When the reaction [CH3O3S]* + Ru(tmm)(CO)3 → [CH3O3S]Ru(tmm)(CO)2* + CO (Ru(tmm)(CO)3 = tricarbonyl(trimethylenemethane)ruthenium) at a full inhibitor layer of methanesulfonic acid (bound by MeSO3H + NH2* → CH3SO3* + NH3; 3.4 per nm²), less one molecule per cell, on amorphous Si3N4, surface groups: 4.3 NH2/nm² + 4.3 NH/nm² (supercell area of 1.16 nm²) is calculated with ωB97M-V//r2SCAN+rVV10 (remark: not checked against measurements; an unconfirmed saddle; its edge-sharing tetrahedra may be unusually reactive; one patch of a glass that a learned potential made; the slab has a lower form), the transition-state level, with the zero of energy at the separated reactants is 1.08 eV and the activation barrier from the adsorbed state is 1.79 eV. We ran LDA on an anatase TiO2 supercell of 16 formula units with 1 Ca substituting for Ti and 2 F for O (lowest-energy configuration in the search, zero-stress geometry, symmetry P-4m2, a ≤ b along the parent anatase axes, single-domain crystal at constant strain, 0 K) (remark: the same calculation in r2SCAN+rVV10 missed its lab check) and found that its average static permittivity ⟨εs⟩ is 37.2, its a-axis static dielectric constant is 43.7, its static dielectric tensor component εbb is 43.7 and its c-axis static κ is 24.2. When substitutional F at the O site in a-InGaZnO with In:Ga:Zn = 1:3:2 (n-type limit (EF at the CBM), chemical potentials set by ½F2 and ½O2, original first shell of the O site: Ga at 1.89 Å, Zn at 1.99, 1.99 and 2.00 Å) is calculated with r2SCAN (remark: a learned potential made the glass; not checked against measurements; one site in one model), the E_f (q = +1) is -0.77 eV. When the reaction Mo(C6H6)2* → Mo(cyclo[CCHCHCHCHCH])(C6H6)* + H* on Si-terminated tetragonal MoSi2(112) is calculated with harmonic transition-state theory on optB88-vdW//rev-vdW-DF2 (remark: the same calculation in rev-vdW-DF2 missed its lab check on barriers; the barrier may be too low, as DFT didn't follow the whole path; no saddle, as the path falls straight to the products), the log10 of the forward rate constant in s⁻¹ at 200 °C is 8.3, the log10 of the forward rate constant in s⁻¹ at 300 °C is 9.0, the log10 of the forward rate constant in s⁻¹ at 400 °C is 9.6, the base-10 logarithm of the per-site reverse rate constant in s⁻¹ at 300 °C and unit coverages is -10.9 and the common logarithm of the reaction probability per molecule striking the surface from the gas at 300 °C is 0.0. When NH3/RhAl(110) with mixed Al/Rh termination is calculated with detailed balance with unit sticking on r2SCAN+rVV10//rev-vdW-DF2 (remark: the same calculation in rev-vdW-DF2 missed its lab check on binding energies), the log10 of the desorption rate constant in s⁻¹ at 200 °C is 5.5, the log10 of the desorption rate constant in s⁻¹ at 300 °C is 7.2 and the log10 of the desorption rate constant in s⁻¹ at 400 °C is 8.3. We ran RPBE on an isolated Ru adatom on 2 ML of pseudomorphic Ni on Co(0001) (remark: the added element's arrangement is assumed) and found that its d(ad–Ni), shortest, most stable site is 2.34 Å, its adatom height at the lowest-energy site, relative to the outermost atom of the clean surface is 1.80 Å, its atoms-in-molecules (AIM) charge at the lowest-energy site is 0.06 e, its magnitude of the Hirshfeld atomic spin population N↑ − N↓ of the adatom at the minimum-energy site is 2.45 μB and its energy of the hcp hollow relative to the fcc hollow is -0.047 eV. When the electron-impact fragmentation of CF3I gas into the cation CF3⁺ and the atomic anion I⁻ is calculated with PBE0-D3(BJ)//ωB97X-D3(BJ) (remark: not checked against measurements), the 0 K thermochemical threshold energy is 8.33 eV. We ran r2SCAN on germanium-doped tetragonal-phase Hf0.5Zr0.5O2 (P42/nmc), doping level 6.25% of cation sites (Hf15Zr15Ge2O64 SQS supercell, one configuration, matched to the polar phase's (111) plane at 0% biaxial strain, own lowest-energy orientation) (remark: the same calculation in r2SCAN+rVV10 missed its lab check; the tetragonal cell has distorted in this method) and found that its ΔE relative to the polar Pca2_1 film is 6.4 meV per formula unit. We ran HSE06 on r2SCAN geometries on an O atom (bonded to 2 Ga and 1 Zn; 3.24 Å from the defect) at an O vacancy holding one H (charge -1; as H on metal; the missing O was bonded to 1 In, 1 Ga and 2 Zn; nearest metals Ga at 1.7 Å, Zn at 1.9 Å, In at 2.4 Å, Zn at 2.5 Å and Ga at 3.5 Å) in a-InGaZnO4 model prepared by cooling at 3 K/ps (remark: such values missed their lab check; a learned potential made the glass; it may ionize in a larger cell; metals trap two of the electrons, and in HSE06 such forms are almost never as stable as charge +1) and found that its ¹⁷O quadrupole coupling constant (C_Q) is 4.49 MHz. We ran r2SCAN on an unsupported (001) film with a thickness of 0.56 nm, made of NiSi (nickel monosilicide) (#62) (slab of 8 atomic planes cleaved to leave Si 0.59 Å above the underlying Ni plane on each face, conduction along [010] at 300 K) (remark: not checked against measurements; a slightly lower magnetic state may exist) and found that its ballistic conductance normalised to width is 6.47 G₀/nm, its area-specific ballistic conductance G_bal/A is 0.900 ×10¹⁵ S/m², its bulk-normalized ballistic conductance per area is 1.59 and its σ/σ_bulk in the constant relaxation time approximation with τ = τ_bulk is 1.32. We ran a collision-limit estimate on r2SCAN-D4//PBE0-D3(BJ) on the gas-phase reaction AlMe(NMe2)2 → Al(NMe2)2 + Me (remark: not checked against measurements) and found that its upper bound on log10(k∞/s⁻¹) at 200 °C is -17.8, its upper bound on log10(k∞/s⁻¹) at 300 °C is -11.6 and its upper bound on log10(k∞/s⁻¹) at 400 °C is -7.2. We ran r2SCAN on wurtzite Al0.67Sc0.33N containing 16.7 at.% boron relative to total cations ((0001) film, in-plane biaxial strain +1%, a single quasi-random Al24Sc16B8N48 configuration) (remark: the same calculation in r2SCAN+rVV10 missed its lab check) and found that its kt^2 is 18.4 %.